Calculations on a sheet of monoclinic CuC4N2H4Cl2 (C2/m, no. 12) (layer count 2) with BEEF-vdW yield a maximum site-projected spin moment of 0.524 μ_B.

With sX-LDA, we obtain for a (100) film of Ba2OHI (about 12 Å thick (on the ordered crystal's own axes), with Pb for the outermost Ba) a calculated energy gap of 2.58 eV.

Calculations on orthorhombic HfNb2Zr3GeSi2 (Amm2, no. 38) with AM05 (remark: doubtful: it includes the strain energy of another functional's geometry) yield an alloy formation enthalpy from the P-62m parent compounds Hf3Zr3GeSi2 and Nb3Zr3GeSi2 of -9.360 meV/atom.

Calculations on orthorhombic Sr6TiMnSn2O14 (Amm2, no. 38) with r2SCAN yield a magnetization M of 0.12 μ_B/atom.

With HSE06, we obtain for Y3Lu3Ru4Ni2 (I4/mmm) a near-Fermi-level density of states (DOS, window half-width ≈ 0.4 eV) of 0.366 states/eV per atom and an alloy formation enthalpy from the P4/mmm parent compounds Y3Ru2Ni and Lu3Ru2Ni of 3.445 meV/atom.

Calculations on the (110) surface of tetragonal intermetallic MgTaPt2 (P4/mmm, no. 123) (film thickness 12.1 Å) with rev-vdW-DF2 yield a work function φ of 4.72 eV.

Calculations on the (100) surface of orthorhombic NaNiO2 (sodium nickel oxide) (Pmmn, no. 59) (film thickness 8.4 Å) with HSE06 (remark: doubtful: it includes the strain energy of another functional's geometry) yield a surface energy of 0.82 J/m2.

With OFR2, we obtain for a ruthenium-on-yttrium substitution (17-fold site) in tetragonal YSi3 (yttrium silicide) (I4/mmm, no. 139) (substituted fraction x = 1/8) (remark: doubtful: it includes the strain energy of another functional's geometry) a ΔE_sub of 2.47 eV.